DFT results

When a-InGaZnO (In:Ga:Zn = 1:4:1) with one O atom replaced by F (at an O site originally bonded to Ga at 1.82 Å, Ga at 2.03 Å, Ga at 2.18 Å, In at 2.34 Å) is calculated with DFT-HSE06 (remark: a learned potential made the glass; not checked against measurements; one site in one model), the Fermi level, counted upwards from the conduction band minimum, at which the ion takes two electrons and parts into a neutral O vacancy and a distant ion (charge +1) is 0.13 eV.
We ran DD-PBE0 on Cl on O's site in amorphous InGaZnO4 (cooled at 270 K/ps) (at an O site originally bonded to Ga at 1.84 Å, Zn at 2.05 Å, In at 2.14 Å, Zn at 2.18 Å) (remark: a learned potential made the glass; not checked against measurements; one site in one model; includes a lasting rearrangement of the glass) and found that its Fermi level, counted upwards from the conduction band minimum, at which the ion takes two electrons and parts into a neutral O vacancy and a distant ion (charge +1) is -0.07 eV.
When one Cl atom replacing one O atom in a-Ga2O3 (at an O site originally bonded to Ga at 1.86 Å, Ga at 1.86 Å, Ga at 1.91 Å) is calculated with DFT-r2SCAN (remark: a learned potential made the glass; not checked against measurements; one site in one model), the Fermi level, counted upwards from the conduction band minimum, at which the ion takes two electrons and parts into a neutral O vacancy and a distant ion (charge +1) is -0.19 eV.